Simulation summary

crystal	symmetry	system	theory	remark	result
LaZnPO	#129	-	the study of doping limits (r²SCAN+rVV10, against HSE06's band edges)	-	n-type doping limit below the conduction-band bottom 0.00 eV; p-type doping limit above the valence-band top 0.06 eV; lower doping limit 0.00 eV
Zr6CoIn2	P-62m	-	r²SCAN	-	energy of the cheapest swap of two unlike atoms 0.83 eV
BaPt$_{2}$Al$_{5}$(001) surface	#71	-	r²SCAN	-	surface energy 1.1 J/m²
Gd$_{8}$InAl$_{7}$O$_{24}$	#2	-	r²SCAN	-	net moment 0.0 μB per atom
MgZn$_{2}$Se$_{3}$	#9	-	r²SCANh	-	energy of formation -1.1 eV per atom
MgAs$_{2}$(211) surface	#98	-	r²SCAN	may be polar	surface energy 0.7 J/m²
NaCl-type InSe(111) surface	-	-	RPBE	relaxed again to a volume 9% larger than its try's	adsorption energy of CO by RPBE -0.02 eV
NiRh2S4	Fd-3m	-	r²SCAN+rVV10	with most of the surface rearranged	elongation of the equilibrium shape 1; flatness of the equilibrium shape 1; mean surface energy of the equilibrium shape 1.127 J/m²; formation energy of a 5 nm particle -0.455 eV per atom; sphericity of the equilibrium shape 0.94
Nb$_{3}$TeBr$_{3}$Cl$_{4}$(11$\bar{2}$0) surface	#156	-	r²SCAN+rVV10	-	surface energy 0.7 J/m²
Sc4HfN4	R-3m	(0001) surface	LDA	-	surface energy 1.6 J/m²
MnCuGa	#74	-	r²SCAN	-	bulk modulus 112 GPa
Cu$_{3}$In	#59	-	r²SCAN	-	shear modulus 32 GPa; Young's modulus 89 GPa
cubic perovskite BaMoO3	Pm-3m	-	r²SCAN	-	bulk modulus 184 GPa
NiC4O4	Pa-3	-	HSE06	-	theoretical band gap 5.3 eV
PbBiS$_{2}$F	#129	-	r²SCAN+rVV10	-	density 7.38 g/cm³; energy above competing phases 5 meV/atom; cohesive energy 3.68 eV/atom
SrGa$_{4}$(112) surface	#139	-	RPBE	-	adsorption energy of whole NH3 in RPBE -0.53 eV
LaNiIn$_{4}$	#63	-	r²SCAN	-	energy of formation -0.5 eV per atom
Sc4AgIn3	P4/mmm	(214) surface	r²SCAN	-	work function 3.6 eV
FeCo8	I4/mmm	-	r²SCAN+rVV10	-	volume 11 Å³ per atom
TiZnAl$_{2}$	#123	-	r²SCAN+rVV10	-	density 4.65 g/cm³; cohesive energy 3.95 eV/atom; states at Fermi level 0.299 per eV per atom
Co2MnGa	P4/mmm	-	r²SCAN	-	bulk modulus 167 GPa
Ta7Mo	Im-3m	-	r²SCAN	-	mean surface energy of the equilibrium shape 2.74 J/m²; share of the equilibrium shape on its main form of face 51.1 %; flatness of the equilibrium shape 1; elongation of the equilibrium shape 1; sphericity of the equilibrium shape 0.97; formation energy of a 5 nm particle 0.345 eV per atom
Hf$_{5}$BN$_{4}$	#87	-	PBEsol	-	volume 12 Å³ per atom
TiNb2	C2/m	-	r²SCAN	-	volume 18 Å³ per atom